{"compound": "Ti₂Mo₂N₃", "space_group": "I4/mmm", "method": "DFT-PBEsol", "room-temperature resistivity [μΩ-cm]": 19.2}
{"compound": "CaCdSi", "space_group": "P4/nmm", "method": "DFT-PBEsol", "room-temperature resistivity [μΩ-cm]": 48.8}
{"compound": "WPt₂Ni", "space_group": "I4/mmm", "method": "DFT-r2SCAN", "room-temperature resistivity [μΩ-cm]": 22.0}
{"compound": "L12 Cu₃Al", "method": "DFT-r2SCAN", "room-temperature resistivity [μΩ-cm]": 4.0}
{"compound": "Y₃Ir₂Au", "space_group": "P4/mmm", "method": "DFT-r2SCAN", "room-temperature resistivity [μΩ-cm]": 13.1}
{"compound": "HfNbBN", "space_group": "R3m", "method": "DFT-r2SCAN", "room-temperature resistivity [μΩ-cm]": 30.6}
{"compound": "RuPd₂NiGe₂", "space_group": "P-4m2", "method": "DFT-r2SCAN", "room-temperature resistivity [μΩ-cm]": 70.1}
{"compound": "Ti2HfMoC4", "space_group": "P2/m", "method": "DFT-PBEsol", "room-temperature resistivity [μΩ-cm]": 34.8}
{"compound": "Ti₃NbCN₃", "space_group": "Pmm2", "system": "on the lattice of Ti3VCN3", "method": "DFT-PBEsol", "room-temperature resistivity [μΩ-cm]": 15.1}
{"compound": "Pd₅InP", "space_group": "P4/mmm", "method": "DFT-PBEsol", "room-temperature resistivity [μΩ-cm]": 11.5}
{"compound": "ZrCoSi2", "space_group": "R-3m", "method": "DFT-r2SCAN", "room-temperature resistivity [μΩ-cm]": 22.4}
{"compound": "Ba₂Al₃Si", "space_group": "P-6m2", "method": "DFT-PBEsol", "room-temperature resistivity [μΩ-cm]": 99.4}